Y2Sc3N5 (space group Immm), C substituting for N (site 1 of 3), 20% C by DFT-PBE -> unit cell dimension a 3.313 Å, cell length b 4.731 Å, c 16.79 Å, ⟨dNN⟩ (dopant site, 6-fold coordination) 2.411 Å, atomic volume change ΔΩ/Ω0 2.232 %
CuIrSc4Zn2 (space group R-3m), Y_Sc (next to 1 Cu, 3 Ir and 4 Zn), 1 in 16 by DFT-r2SCAN -> unit cell dimension a 4.652 Å, c 22.76 Å, ⟨dNN⟩ (dopant site, 8-fold coordination) 2.929 Å, atomic volume change ΔΩ/Ω0 1.415 %